Crystal, Case, Functional, Remark, Result
a-InGaZnO (In:Ga:Zn = 2:3:1), "In atom (bonded to 6 O; 3.92 Å from the defect) at an O vacancy (charge 0; the missing O was bonded to 1 In, 1 Ga and 1 Zn; nearest metals Ga at 1.4 Å, Zn at 2.0 Å, In at 2.0 Å, In at 3.3 Å and Zn at 3.4 Å)", LAK on r²SCAN geometries, "such values missed their lab check, which had only other elements; a learned potential made the glass", ¹¹⁵In quadrupolar coupling constant C_Q -221 MHz
HCN on the (111) surface of rhodium precovered with 2.0 CN species per nm², surface cell area 1.01 nm², rev-vdW-DF2, -, "d_min(C–Rh), adsorbate C to surface Rh 2.01 Å; d_min(N–Rh), adsorbate N to surface Rh 1.99 Å; intramolecular C–H bond length of the adsorbed species 1.10 Å; intramolecular C–N bond length of the adsorbed species 1.31 Å"